{"formula": "Zr2Fe", "sg": "I4/mcm", "case": "(101) surface, 10.4 Å film", "xc": "r²SCAN", "work function [eV]": 3.78}
{"formula": "distrontium copper trioxide (Sr2CuO3)", "sg": "Immm, #71", "xc": "PBEsol", "remark": "doubtful: it includes the strain energy of another functional's geometry", "formation energy [eV/atom]": -2.17}
{"formula": "HfTe2", "case": "neutral Hf vacancy in a sheet, 36-atom cell", "xc": "PBEsol", "work function [eV]": 5.16}
{"formula": "full-Heusler CrCo2Al(110) surface", "case": "film 4.0 angstroms in thickness", "xc": "PBEsol", "mean distance to the nearest neighbour [Å]": 2.284, "distance between the film's outermost nuclei [Å]": 2.534, "shortest distance between two atoms [Å]": 2.217}
{"formula": "ordered La2Hf1.5Ti0.5O7", "sg": "R-3m, #166", "xc": "r²SCAN", "remark": "doubtful: it includes the strain energy of another functional's geometry", "energy of mixing from La2Hf2O7 and La2Ti2O7 in the Fd-3m structure [meV/atom]": 2.174}
{"formula": "Cu3Sn(100) surface", "sg": "Pmmn, #59", "case": "film 6.5 angstroms in thickness", "xc": "PBE", "work function [eV]": 4.53}
{"formula": "ordered Hf0.5Ti0.5C", "sg": "Pmmn, #59", "case": "Mn incorporated on the Ti sublattice (MnTi), substituted fraction x = 1/8", "xc": "PBEsol", "remark": "doubtful: it includes the strain energy of another functional's geometry", "substitution energy [eV]": 3.58}
{"formula": "Ta", "sg": "Im-3m", "xc": "PBEsol", "lattice constant a [Å]": 3.282, "density [g/cm³]": 17.00, "mean distance to the nearest neighbour [Å]": 2.843, "shortest distance between two atoms [Å]": 2.843, "expt.": "a = 3.298 Å (cI2), density = 16.6 g/cm³ (bulk)"}